Simulation summary

Compound	Case	Theory	Remark	Result
amorphous In-Ga-Zn oxide (In:Ga:Zn = 1:1:2)	O atom (neighbours Ga at 1.83 Å (which has 4 O), Ga at 1.84 Å (4 O), In at 2.21 Å (6 O)), defect-free, quenched sample 1, 1 eV broadening, energy scale calibrated to ZnO's measured peak	r2SCAN with half a core hole	not checked against measurements; a learned potential made the glass	O K-edge σ_abs at peak 1 of 2 1.19 Mb; σ_peak (O K-edge, 2nd of 2 peaks) 0.87 Mb
electron-impact dissociative attachment of WO2(NH2) gas forming WO(NH2) and O⁻	-	PBE0-D3(BJ)//ωB97X-D3(BJ)	not checked against measurements	0 K thermochemical limit for the reaction 5.95 eV
dissociation step cyclo[CH2CH2CHCHCH]_ads → CpH_ads + H_ads on the RuAl(100) slab terminated by Al	-	RPBE//rev-vdW-DF2	not checked against measurements	energy of reaction with all species adsorbed separately 0.12 eV
O-site vacancy in amorphous quaternary In–Ga–Zn–O, In:Ga:Zn = 2:1:2	structure 5, 161 atoms per cell	HSE06 hybrid DFT	a learned potential made the glass; not checked against measurements; the RPA puts such levels lower in energy; corrected for the glass's own relaxation	CTL (+2/0) depth from the CBM, most stable site at each charge -0.34 eV